Simulation summary

A neutral vacant scandium site (Va_Sc) in a sheet of ScGaS3 (periodic cell with 35 atoms) was studied in DFT-PBE (remark: doubtful: the moment doesn't fit the electron count, so bands are partly filled on this k-mesh), where its net spin magnetization integrated over the cell equals 2.556 μB and its maximum site-projected spin moment equals 0.359 μB. Within rev-vdW-DF2, aluminum substituting for germanium (Al_Ge) (site 3 of 4) in ordered GeS0.25Se0.75 (Pm) (site fraction 1/16) (remark: doubtful) is found to have a net spin magnetization integrated over the cell of 0.109 μB and a maximum site-projected spin moment of 0.014 μB. Within PBE+D4, a neutral Si vacancy in Si2N2O (Cmc21) (30-atom cell) is found to have a net spin magnetization integrated over the cell of 4 μB and a maximum site-projected spin moment of 0.962 μB. A neutral sulfur-on-antimony antisite defect (S_Sb) in MnSbS3 (R-3) (periodic cell with 30 atoms) was studied in DFT-PBEsol, where its net spin magnetization integrated over the cell equals 1 μB and its maximum site-projected spin moment equals 2.847 μB. Within HSEsol, a neutral vacant sulfur site (Va_S) (site 3 of 3) in ordered MoS1.5Te0.5 (P3m1) (periodic cell with 24 atoms) (remark: doubtful) is found to have a net spin magnetization integrated over the cell of 0.500 μB and a maximum site-projected spin moment of 0.141 μB. Within DFT-PBE, iron substituting for zinc (Fe_Zn) (site 3 of 5) in MgZn5O6 (Cm) (with 20% iron) (remark: doubtful: the moment doesn't fit the electron count, so bands are partly filled on this k-mesh) is found to have a net spin magnetization integrated over the cell of 4.178 μB and a maximum site-projected spin moment of 3.267 μB. Within DFT-HSE06, a neutral S vacancy (next to 4 Hg) in Hg2Zn3S2Te3 (Cm) (30-atom cell) (remark: doubtful) is found to have a net spin magnetization integrated over the cell of 0.494 μB and a maximum site-projected spin moment of 0.105 μB. Nitrogen substituting for germanium (N_Ge) in ordered Si0.5Ge0.5 (Pnma) (site fraction 1/16) was studied in HSE03 (remark: doubtful), where its net spin magnetization integrated over the cell equals 0.417 μB and its maximum site-projected spin moment equals 0.031 μB. A neutral Li vacancy in LiOH (P4/nmm) (48-atom cell) was studied in PBE+D3(BJ), where its net spin magnetization integrated over the cell equals 0.999 μB and its maximum site-projected spin moment equals 0.056 μB. Within optB88-vdW, a neutral vacant gallium site (Va_Ga) (site 2 of 4) in Ga4TeSeS2 (P3m1) (periodic cell with 32 atoms) (remark: doubtful) is found to have a net spin magnetization integrated over the cell of 0.395 μB and a maximum site-projected spin moment of 0.040 μB. Nitrogen substituting for oxygen (N_O) (site 1 of 2) in TiO2 (Imma) (biaxial ε_∥ = +3% on (100), 2.78% N) was studied in DFT-PBEsol, where its net spin magnetization integrated over the cell equals 1 μB and its maximum site-projected spin moment equals 0.507 μB. Within revTPSS, a neutral Al vacancy (site 1 of 4) in InAl4Sb5 (Cm) (30-atom cell) (remark: doubtful) is found to have a net spin magnetization integrated over the cell of 0.994 μB. Ge substituting for As in CaAs2O6 (P-31m) (1 in 6) was studied in DFT-r2SCAN, where its net spin magnetization integrated over the cell equals 1 μB and its maximum site-projected spin moment equals 0.096 μB. Within DFT-PBE, a neutral vacant phosphorus site (Va_P) in Al2NP (R3m) (biaxial ε_∥ = +0.75%, (0001) plane in the ordered lattice's basis, cell size 28 atoms) is found to have a net spin magnetization integrated over the cell of 0.925 μB and a maximum site-projected spin moment of 0.102 μB. Within AM05, Sb substituting for Sn in SnSiO4 (C2221) (1 in 4) is found to have a net spin magnetization integrated over the cell of 1 μB and a maximum site-projected spin moment of 0.335 μB. Within PBE+D3(BJ), carbon substituting for nitrogen (C_N) in γ-Ge3N4 (Fd-3m) (site fraction 1/16) (remark: doubtful) is found to have a net spin magnetization integrated over the cell of 0.500 μB and a maximum site-projected spin moment of 0.220 μB.